DFT results

When Ce on Ga's site in alpha-Ga2O3 (space group R-3c) is calculated with DD-RSH-CAM (remark: less sure for a partly filled d or f shell; the host's gap may be too wide; not checked against measurements), the (+/0) charge transition level above the VBM is 4.39 eV and the (+/0) charge transition level below the CBM is 1.50 eV. When the (Zr_Al–La_Al) defect complex in sapphire (aluminium oxide) (lowest-energy configuration for each charge state) is calculated with DD-r²SCAN (remark: its two charges lie on unlike sites or axes; not checked against measurements), the (0/-) charge transition level above the VBM is 8.24 eV, the pressure coefficient of the (0/-1) transition level relative to the valence band maximum is 20 meV/GPa and the d[E_C − ε(0/-1)]/dP is 31 meV/GPa. We ran DD-PBE0 on r²SCAN geometries on an extra Ca atom in hydrogenated amorphous silicon, with 10% H (mean over cells' lowest sites) (remark: not checked against measurements; a learned potential made the glass) and found that its (2+/0) charge transition level above the VBM is 0.59 eV. We ran HSE06 on Ru on W's site beside an adatom of H in free-standing monolayer 2H-WS2 (remark: such values missed their lab check) and found that its (+/0) charge transition level above the VBM is 0.98 eV, its (+/0) charge transition level below the CBM is 1.38 eV, its vacuum-aligned ε(+1/0) is -5.13 eV, its (0/-) charge transition level above the VBM is 1.87 eV, its (0/-) charge transition level below the CBM is 0.49 eV and its vacuum-aligned ε(0/-1) is -4.25 eV. When Au_Al in cubic aluminium phosphide is calculated with r²SCAN with HSE06 band edges (remark: spin-orbit coupling matters here, and is left out; less sure for a partly filled d or f shell), the (0/-) charge transition level above the VBM is 1.13 eV, the (0/-) charge transition level below the CBM is 1.16 eV, the (-/2-) charge transition level above the VBM is 1.73 eV and the (-/2-) charge transition level below the CBM is 0.55 eV. We ran DD-RSH-CAM on interstitial Ta in BN (space group F-43m) (remark: a lower state may be missing; spin-orbit coupling matters here, and is left out; less sure for a partly filled d or f shell; an unsure finite-size correction; the guest may have taken a host atom's site; this method missed its lab check) and found that its (5+/3+) charge transition level above the VBM is 0.95 eV and its (5+/3+) charge transition level below the CBM is 5.59 eV. We ran HSE06 on Ni on Ta's site in ferroelectric LiTaO3 (space group R3c) (remark: less sure for a partly filled d or f shell; a charge may not be stable; the host's gap is unsure; this method missed its lab check) and found that its (2+/+) charge transition level above the VBM is 1.20 eV, its (2+/+) charge transition level below the CBM is 4.23 eV, its (-/2-) charge transition level above the VBM is 1.69 eV, its (-/2-) charge transition level below the CBM is 3.73 eV, its (2-/3-) charge transition level above the VBM is 1.91 eV and its (2-/3-) charge transition level below the CBM is 3.52 eV. We ran DD-RSH-CAM on interstitial Li in α-NbO2 (space group I41/a) (remark: a lower state may be missing; a less sure level; may be too deep; may be too shallow; this method missed its lab check) and found that its (+/0) charge transition level above the VBM is 1.28 eV and its (+/0) charge transition level below the CBM is 0.24 eV.